DFT results

- V4O5F7 [P1, triclinic]: r2SCAN+U effective mass of electrons 1.70 m_0
- NaLi2Sb [Fm-3m, cubic]: r2SCAN effective mass of electrons 0.29 m_0
- Cs3Pb2Cl4F3 [Imm2, orthorhombic]: r2SCAN+rVV10 effective mass of electrons 0.56 m_0
- Cs3Rb2TlCl6 [C2/m, monoclinic]: r2SCAN+rVV10 effective mass of electrons 0.78 m_0
- Fr2MoF6 [I4/mmm, tetragonal]: r2SCAN+U effective mass of electrons 21.00 m_0
- Fe2TiO5 [C2/c, monoclinic]: r2SCAN+U effective mass of electrons 3.90 m_0
- Sr3Lu2O5Br2 [I4/mmm, tetragonal]: r2SCAN effective mass of electrons 0.43 m_0
- Sr8CaP6 [R-3, rhombohedral]: r2SCAN+rVV10 effective mass of electrons 0.47 m_0
- Tl2HgNpI6 [R3, rhombohedral]: r2SCAN+rVV10 effective mass of electrons 15.00 m_0
- Ta3TeI4Br3 [P3m1, trigonal]: r2SCAN+rVV10 effective mass of electrons 2.00 m_0
- K3In3OsO8 [R-3m, rhombohedral]: r2SCAN effective mass of electrons 4.40 m_0
- Ca13Y6F43 [R3, rhombohedral]: r2SCAN effective mass of electrons 2.00 m_0
- P [P2/m]: r2SCAN+rVV10 effective mass of electrons 0.12 m_0 [experiment: P (black phosphorus, Cmce): electron mass = 0.362 m_e (single crystal, cyclotron mass, field perpendicular to ab plane, 1.3-3.2 meV, cyclotron resonance)]
- InB5O8(OH)2 [C2, monoclinic]: r2SCAN effective mass of electrons 1.40 m_0
- Tl3Er2YS6 [C2/m, monoclinic]: r2SCAN+rVV10 effective mass of electrons 0.92 m_0
- C6H10ClNO [C2/c]: r2SCAN+rVV10 effective mass of electrons 4.10 m_0